Calculated properties

When an O atom (bonded to 4 Zn; 3.19 Å from the defect) at interstitial H (charge -1; as a hydroxyl; nearest metals Zn at 2.5 Å, Zn at 2.5 Å, Zn at 2.6 Å, Zn at 2.6 Å and Zn at 2.9 Å) in amorphous oxide of Ga and Zn in the atomic ratio 1:5 is calculated with LAK on r²SCAN geometries (remark: such values missed their lab check; a learned potential made the glass; it may ionize in a larger cell; metals trap two of the electrons, and in HSE06 such forms are almost never as stable as charge +1; includes a lasting rearrangement of the glass), the ¹⁷O quadrupole coupling constant (C_Q) is -1.48 MHz.
We ran TASK on an O vacancy near the interface of HfO$_2$/SiO$_2$ on the (001) surface of Si (in amorphous HfO$_2$, 0.9 Å away from interface 3, which is the second interface between SiO$_2$ and HfO$_2$, with 2 bonds to Hf and 1 to Si) (remark: one site in one model; one charge is only metastable; includes a wider rearrangement of the stack; its rebonding leaves an atom further out short of a bond; not converged with the cell's size; a lower structure may be missing; the same calculation in HSE06 missed its lab check) and found that its Fermi energy relative to the Si VBM at which charge states +2 and +1 are equally stable is 1.75 eV.
When a free-standing HfO$_2$ slab (parent phase: non-polar orthorhombic Pbcn, orientation: (100), cation layers: 6) (orientation referred to a 4.9 Å × 5.7 Å × 5.2 Å cell, in-plane strain ε$_{xx}$ = ε$_{yy}$ = -3%, uncovered faces) is calculated with PBEsol on r²SCAN+rVV10 geometries (remark: not checked against measurements; it may have no barrier to the lower form; only metastable), the γ$_{surf}$ (mean of both faces, relative to the equally strained crystal) is 2.06 J/m2, the energy above the unstrained bulk P21/c phase is 765.5 meV per cation and the absolute difference in E$_{vac}$ between the top and bottom surfaces is 0.25 eV.
We ran G0W0@ωB97X-D3(BJ)//ωB97X-D3(BJ) on gaseous ZnEt(NEt2) (name: (diethylamido)(ethyl)zinc) (remark: not checked against measurements) and found that its ionization energy of occupied level 8, counted from the highest, degenerate levels grouped is 13.6 eV, its ionization energy of occupied level 9, counted from the highest, degenerate levels grouped is 14.3 eV, its ionization energy of occupied level 10, counted from the highest, degenerate levels grouped is 14.4 eV, its ionization energy of occupied level 11, counted from the highest, degenerate levels grouped is 14.8 eV, its ionization energy of occupied level 12, counted from the highest, degenerate levels grouped is 15.1 eV and its ionization energy of occupied level 13, counted from the highest, degenerate levels grouped is 15.4 eV.
When the dissociation of [Pb(H$_3$SiO$_4$)(H$_2$O)$_3$]⁺ into [Pb(H$_3$SiO$_4$)(OH)(H$_2$O)$_2$] and H⁺ in aqueous solution (ligand, in any protonation state: silicate) is calculated with PBE0-D3(BJ)/SMD//B3LYP-D4 with no outer waters and a literature proton hydration energy (remark: the same calculation in ωB97M-V/SMD missed its lab check; the method's mean absolute error on like measurements is 4.1 log units), the pKa value at 25 °C is 8.2.
When the aqueous cleavage of the Si-Si bond of SiH(SiH3)2-SiH3 (a cluster model of silicon) by OH⁻ (3 further explicit waters, etchant at 1 mol/L, associative path) is calculated with r²SCAN-D4/SMD//B3LYP-D4 (remark: this method missed its lab check), the relative Gibbs energy of the post-reaction complex (25 °C, separated reactants as zero) is -46.4 kJ/mol.
We ran r²SCAN+rVV10 on the reaction La-O + H2 → La-H + H-O of one molecule with one La-O bond in LaAlO$_3$ glass (representative La–O bond of 2.64 Å, attacked La 7-coordinated by O, leaving O bonded to 2 Al and 1 La at 92° and 113° to the bond, reactant complex with the molecule alongside) (remark: a learned potential made the glass; other bonds change too) and found that its Bader charge on La at the site of attack is 2.13 e, its Bader charge on the leaving O atom is -1.63 e, its q$_{Bader}$(attacking H of the molecule) is 0.01 e and its atoms-in-molecules (AIM) net charge of the transferred hydrogen is -0.03 e.
When a ruthenium-for-zirconium substitution in monoclinic ZrO$_2$ (charge -1, spin 1/2, about C1 symmetry, nucleus: O with 3 Zr at 2.09 to 2.15 Å, 2.72 Å from the atom with the most spin) is calculated with DD-PBE0 on HSE06 geometries, the Fermi contact hyperfine coupling a$_{iso}$ of ¹⁷O is -22.5 MHz, the anisotropic part b of the ¹⁷O hyperfine interaction (A∥ = a$_{iso}$ + 2b) is -5.87 MHz, the electric quadrupole interaction constant eQV_zz/h of O-17 is 1.40 MHz and the net unpaired spin inside the atomic Voronoi polyhedron is 0.040 electrons.
We ran PBE0-D3(BJ)/SMD//B3LYP-D4 on the aqueous oxidation of the Si-Si bond of SiHF2-SiH3 (a cluster model of silicon) by H2SO5 (3 further explicit waters, etchant at 1 mol/L, its parts already together, multistep oxidation) (remark: this method missed its lab check; in ωB97M-V/SMD it lies below a neighboring minimum, so is no barrier from that side) and found that its G$_{rel}$ of the Si–O bond-forming, H-transfer transition state TS1 (25 °C, zero at separated reactants) is 43.2 kJ/mol.
We ran r2SCAN on oxygen interstitial close to the amorphous HfO$_2$/amorphous In$_2$O$_3$ interface (at a depth of 2.5 Å in amorphous HfO$_2$ from interface 1, bonded to 2 Hf + 1 O for q = +2 and to 3 Hf for q = -2) (remark: one site in one model; one charge is only metastable; includes a wider rearrangement of the stack; the defect moves or rebonds away from this site; not converged with the cell's size; its depth differs with its charge; the same calculation in HSE06 missed its lab check) and found that its trap energy E$_T$ − E$_V$ for the -1/-2 transition, with respect to the a-In$_2$O$_3$ valence band is -0.36 eV.
When F-covered Cu(100) at a coverage of 23.7 F atoms/nm², starting from the clean surface (1.01 nm^2 surface supercell) is calculated with r²SCAN+rVV10 (remark: a rebuilt layer, which a real surface needn't reach; from a provisional projection), the mean Cu–Cu back-bond ICOHP before modification (intact bonds, lifted surface Cu bonded to 4 added F) is -1.09 eV and the average ICOHP of the intact back bonds to Cu after modification, for a lifted surface Cu atom bonded to 4 added F is -0.03 eV.
We ran r²SCAN+rVV10 on O$_3$ on GaAs(110) with every top Ga capped by one OH and every top As capped by one H (adsorbed without dissociation, 0.74/nm²) (remark: not checked against measurements; the surface is metastable, as it has a lower form; at best metastable, as a reacted form is lower in r2SCAN+rVV10; a bond of the surface opens) and found that its binding energy to the surface (negative if bound) is -1.92 eV.